With HSE06 on r²SCAN geometries, we obtain for an O atom (bonded to 1 In and 2 Ga; to 2 In and 2 Ga without the defect; 2.00 Å from the defect) at an O vacancy holding one H (charge +1; as H on metal; the missing O was bonded to 1 In, 1 Ga and 1 Zn; nearest metals In at 1.9 Å, Ga at 2.3 Å, Zn at 2.4 Å, In at 2.8 Å and In at 3.4 Å) in amorphous InGaZnO4 (remark: such values missed their lab check; a learned potential made the glass) a ¹⁷O NMR quadrupolar coupling parameter C_Q of 5.34 MHz.